Task: estimate the r2SCAN with HSE06 band edges result for Ca vacancy in CaGa2O4 (P21/c) (site 4e at -0.0 0.21 0.13).
Answer: unpaired electron number in the q = +2 state 2, unpaired electron number in the q = -1 state 1 and unpaired electron number in the q = -2 state 0.00

Q: What does r2SCAN with HSE06 band edges give for Cr on the Li site (Cr_{Li}) in rhombohedral Li4Nb3O12Ta (R3) (on the 3a site, fractional coordinates 0, 0, 0.5) (remark: further charges may be stable)?
A: The unpaired electron number in the q = +5 state is 0.00, the unpaired electron number in the q = +4 state is 1, the unpaired electron number in the q = +3 state is 2, the unpaired electron number in the q = +2 state is 3 and the unpaired electron number in the q = +1 state is 2.